Simulation summary

[r²SCAN+rVV10] Ge(110) deposited on AlP(110): interfacial dipole = 0.19 eV
[r²SCAN+rVV10] Pnma Ir2Si(001) on R3m Sb2TeSe2(0001): interfacial dipole = 0.55 eV
[r²SCAN+rVV10] P42/n Nb3Si(100) on Pm-3m K3AuO(100): interfacial dipole = 1.74 eV
[r²SCAN+rVV10] Ia-3d Y3Al5O12(110) on F-43m TiPtSn(110): interfacial dipole = -1.15 eV
[r²SCAN+rVV10] 2D heterostructure WSi2N4/BiTeCl (remark: unreliable, as it has next to no gap): interfacial dipole = -0.066 eV
[r²SCAN+rVV10] TaN(11-20) [P-62m] deposited on PtO2(110): interfacial dipole = -2.04 eV
[r²SCAN+rVV10] 2D heterostructure SnS/SnS2 (remark: unreliable, as it has next to no gap): interfacial dipole = -0.284 eV
[r²SCAN+rVV10] TiGa3(001) deposited on InP(100): interfacial dipole = -0.72 eV
[r²SCAN+rVV10] Bi2Te3 on InSe: interfacial dipole = -0.019 eV
[r²SCAN+rVV10] Pd3S(001) deposited on La2Hf2O7(110): interfacial dipole = 1.52 eV
[r²SCAN+rVV10] SmRh(110) deposited on SrO(100): interfacial dipole = 2.19 eV
[r²SCAN+rVV10] Pm-3m ZrRh3(111) on Cmc21 Si2N2O(100): interfacial dipole = -1.14 eV
[r²SCAN+rVV10] CaTiO3(001) deposited on CdTe(110): interfacial dipole = -0.75 eV
[r²SCAN+rVV10] P63/mmc InGaO3(0001) on Fd-3m Ag2MoO4(111): interfacial dipole = 1.46 eV
[r²SCAN+rVV10] LaCuOS(001) deposited on AlInN2(100) [wurtzite (11-20)]: interfacial dipole = 0.60 eV
[r²SCAN+rVV10] LaRhO3(100) deposited on cubic GaN(110): interfacial dipole = -1.01 eV
[r²SCAN+rVV10] C2/m TaSb2(20-1) on I-42d SiO2(100): interfacial dipole = -0.15 eV
[r²SCAN+rVV10] Ta2AlC(0001) deposited on monoclinic HfZrO4(001) [ferroelectric hafnia (100)]: interfacial dipole = 0.85 eV
[r²SCAN+rVV10] cubic TaN(100) deposited on LiNbO3(11-20): interfacial dipole = -0.82 eV
[r²SCAN+rVV10] cubic C(100) deposited on Tl2O(0001): interfacial dipole = 1.29 eV